- Al3Ni2 [P-3m1], Mo diffusion by exchange with a vacancy, substituting for Al, as a complex with a vacant Al site: optB86b-vdW on r2SCAN geometries (remark: not checked against measurements; a lower resting form in this method isn't counted) solute-vacancy binding energy (positive if they attract) 0.13 eV
- NbC [Fm-3m], Rh migration by the vacancy mechanism, on Nb's site, paired with a vacancy of Nb: r2SCAN (remark: not checked against measurements) solute-vacancy binding energy (positive if they attract) 0.26 eV
- Ta2C [P-3m1], Ca migration by the vacancy mechanism, on Ta's site, paired with a vacancy of Ta: optB86b-vdW on r2SCAN geometries (remark: not checked against measurements) solute-vacancy binding energy (positive if they attract) 1.44 eV
- rhodium aluminide [Pm-3m], Mn diffusion by exchange with a vacancy, substituting for Rh, as a complex with a vacant Rh site: RPBE on r2SCAN geometries (remark: not checked against measurements) solute-vacancy binding energy (positive if they attract) -0.09 eV
- dinickel silicide [Pnma], Cr diffusion by exchange with a vacancy, replacing nickel, paired with a nickel vacancy, b the shortest and c the longest axis: optB86b-vdW on r2SCAN geometries (remark: not checked against measurements) solute-vacancy binding energy (positive if they attract) 0.10 eV
- zirconium monocarbide [Fm-3m], Mn diffusion by exchange with a vacancy, substituting for C, as a complex with a vacant C site: PBEsol on r2SCAN geometries (remark: not checked against measurements) solute-vacancy binding energy (positive if they attract) 0.55 eV
- rhodium monosilicide [Pnma], La diffusion by exchange with a vacancy, replacing silicon, paired with a silicon vacancy, b the shortest and c the longest axis: optB86b-vdW on r2SCAN geometries (remark: not checked against measurements; may not be converged with the cell's size; the host rearranges differently round the pair and the lone vacancy) solute-vacancy binding energy (positive if they attract) 1.98 eV
- PtAl2 [Fm-3m], Hf migration by the vacancy mechanism, on Al's site, paired with a vacancy of Al: r2SCAN (remark: not checked against measurements) solute-vacancy binding energy (positive if they attract) 0.20 eV
- titanium disilicide [Fddd], Y diffusion by exchange with a vacancy, substitutional on the Ti site, paired with V_Ti, lattice parameters a < b < c: optB86b-vdW on r2SCAN geometries (remark: not checked against measurements) solute-vacancy binding energy (positive if they attract) 0.20 eV
- IrO2 [P42/mnm], V migration by the vacancy mechanism, on Ir's site, paired with a vacancy of Ir: RPBE on r2SCAN geometries (remark: not checked against measurements) solute-vacancy binding energy (positive if they attract) 0.95 eV
- zirconium disilicide [Cmcm], Cu diffusion by exchange with a vacancy, Si-site substitution with a V_Si partner, c < a < b setting: r2SCAN (remark: not checked against measurements) solute-vacancy binding energy (positive if they attract) -0.37 eV
- tantalum mononitride [P-6m2], Au diffusion by exchange with a vacancy, substituting for N, as a complex with a vacant N site: PBEsol on r2SCAN geometries (remark: not checked against measurements; may not be converged with the cell's size; the host rearranges differently round the pair and the lone vacancy) solute-vacancy binding energy (positive if they attract) 1.11 eV
- TiB2 [P6/mmm], Au migration by the vacancy mechanism, on Ti's site, paired with a vacancy of Ti: RPBE on r2SCAN geometries (remark: not checked against measurements; may not be converged with the cell's size) solute-vacancy binding energy (positive if they attract) 0.49 eV
- copper dialuminide [I4/mcm], Ir diffusion by exchange with a vacancy, Ir substituting for Al together with an Al vacancy as the initial state, whose lowest-energy solute-vacancy complex places Ir on an Cu site: PBEsol on r2SCAN geometries (remark: not checked against measurements; a lower, disordered structure isn't counted; the host rearranges differently round the pair and the lone vacancy) solute-vacancy binding energy (positive if they attract) 0.31 eV
- zirconium mononitride [Fm-3m], Y diffusion by exchange with a vacancy, substituting for Zr, as a complex with a vacant Zr site: r2SCAN (remark: not checked against measurements) solute-vacancy binding energy (positive if they attract) 0.03 eV
- scandium trialuminide [Pm-3m], K diffusion by exchange with a vacancy, substituting for Al, as a complex with a vacant Al site: optB86b-vdW on r2SCAN geometries (remark: not checked against measurements) solute-vacancy binding energy (positive if they attract) 0.88 eV
- Al3Ru2 [I4/mmm], Ge diffusion by exchange with a vacancy, substituting for Al, as a complex with a vacant Al site: RPBE on r2SCAN geometries (remark: not checked against measurements) solute-vacancy binding energy (positive if they attract) 0.14 eV
- tungsten monocarbide [P-6m2], Ga diffusion by exchange with a vacancy, substituting for W, as a complex with a vacant W site: r2SCAN (remark: not checked against measurements) solute-vacancy binding energy (positive if they attract) 0.70 eV
- AlMo3 [Pm-3n], Au diffusion by exchange with a vacancy, substituting for Mo, as a complex with a vacant Mo site: r2SCAN (remark: not checked against measurements) solute-vacancy binding energy (positive if they attract) 1.41 eV
- Pd2Si [P-62m], Zr migration by the vacancy mechanism, on Pd's site, paired with a vacancy of Pd: PBEsol on r2SCAN geometries (remark: not checked against measurements; the whole cell distorts, so it may depend on the cell's size) solute-vacancy binding energy (positive if they attract) 0.14 eV
- tungsten semicarbide [P-31m], Pt diffusion by exchange with a vacancy, substituting for W, as a complex with a vacant W site: optB86b-vdW on r2SCAN geometries (remark: not checked against measurements) solute-vacancy binding energy (positive if they attract) 0.32 eV
- hafnium diboride [P6/mmm], Co diffusion by exchange with a vacancy, substituting for Hf, as a complex with a vacant Hf site: r2SCAN (remark: not checked against measurements; may not be converged with the cell's size) solute-vacancy binding energy (positive if they attract) -0.06 eV
- HfN [Fm-3m], Ir migration by the vacancy mechanism, on Hf's site, paired with a vacancy of Hf: optB86b-vdW on r2SCAN geometries (remark: not checked against measurements) solute-vacancy binding energy (positive if they attract) 0.10 eV
- ruthenium monosilicide [Pm-3m], Sc diffusion by exchange with a vacancy, substituting for Si, as a complex with a vacant Si site: PBEsol on r2SCAN geometries (remark: not checked against measurements) solute-vacancy binding energy (positive if they attract) -0.05 eV
- niobium mononitride [P-6m2], Ir diffusion by exchange with a vacancy, substituting for N, as a complex with a vacant N site: RPBE on r2SCAN geometries (remark: not checked against measurements) solute-vacancy binding energy (positive if they attract) 1.08 eV
- Ta2N [P-31m], Cr migration by the vacancy mechanism, on Ta's site, paired with a vacancy of Ta: r2SCAN (remark: not checked against measurements) solute-vacancy binding energy (positive if they attract) 0.27 eV
- dititanium nitride [P42/mnm], Hf diffusion by exchange with a vacancy, substituting for Ti, as a complex with a vacant Ti site: optB86b-vdW on r2SCAN geometries (remark: not checked against measurements) solute-vacancy binding energy (positive if they attract) 0.17 eV
- NiSi [Pnma], Rh migration by the vacancy mechanism, on Ni's site, paired with a vacancy of Ni, axes b < a < c: r2SCAN (remark: not checked against measurements) solute-vacancy binding energy (positive if they attract) 0.06 eV
- moly disilicide [I4/mmm], Nb diffusion by exchange with a vacancy, substituting for Mo, as a complex with a vacant Mo site: RPBE on r2SCAN geometries (remark: not checked against measurements; may not be converged with the cell's size; a structure wasn't relaxed in its final electronic state) solute-vacancy binding energy (positive if they attract) 0.03 eV
- vanadium mononitride [P-6m2], Pt diffusion by exchange with a vacancy, V-site substitutional–vacancy pair, vacancy also on the V site: r2SCAN (remark: not checked against measurements; a structure wasn't relaxed in its final electronic state) solute-vacancy binding energy (positive if they attract) 1.13 eV
- TiN [Fm-3m], Be migration by the vacancy mechanism, on N's site, paired with a vacancy of N: r2SCAN (remark: not checked against measurements) solute-vacancy binding energy (positive if they attract) 0.08 eV
- titanium trialuminide [I4/mmm], Bi diffusion by exchange with a vacancy, substituting for Al, as a complex with a vacant Al site: optB86b-vdW on r2SCAN geometries (remark: not checked against measurements) solute-vacancy binding energy (positive if they attract) 0.47 eV